Calculated properties

Q: What does PBE give for monoclinic ordered In$_{0.25}$Ga$_{0.25}$Al$_{0.5}$As$_{0.5}$Sb$_{0.5}$ (space group Pm)?
A: The Voigt–Reuss–Hill shear modulus is 27.59 GPa, the Hill Young's modulus E$_{H}$ is 69.77 GPa, the maximum zone-centre phonon frequency ω$_{max}$ of the modelled cell is 329.7 1/cm, the mixing energy relative to InAlAsSb and GaAlAsSb in the Pm structure is 29.64 meV/atom, the polycrystalline Poisson's ratio ν (Hill average) is 0.264 and the empirically estimated Vickers hardness is 4.166 GPa.

Q: What does r2SCAN give for a (001)-cut slab of GeO$_{2}$ (about 7 Å thick, with Sn for the outermost Ge)?
A: The E$_{vac}$ − E$_{CBM}$ is 5.28 eV.